DFT results

When the (101) surface of LaPd4In2 in I4/mmm (13.1 Å film) is calculated with r2SCAN+SOC, the E_surf is 1.1 J/m2.

When Li2BeSn in F-43m, #216 is calculated with MACE-MPA-0 (machine-learned potential), the atomic volume is 15 Å^3/atom.